CoH(PF3) on the mixed cobalt/silicon-terminated CoSi (100) surface by RPBE//rev-vdW-DF2 (remark: the same calculation in rev-vdW-DF2 missed its lab check) → reaction energy to form it from solid cobalt and gaseous HF, PH3 and H2 -1.85 eV
dried a-SiO2 slab with a free OH coverage of 1.4 nm⁻² and strained Si exposed at the surface, F atom (in FXe; bonded to Xe; accepting an H bond from O) of reacted XeF2 (split into FXe (on O) and F (on Si)), coverage = 0.69/nm2 by HSE06 ΔSCF on r2SCAN+rVV10 geometries (remark: its lab check passed, but had no case like this; one small patch, and a learned potential made the glass; the surface is metastable, as it has a lower form; other products may be lower) → F 1s core ionization energy (relative to the vacuum level of the surface with no adsorbate, calibrated using one experimental peak) 690.11 eV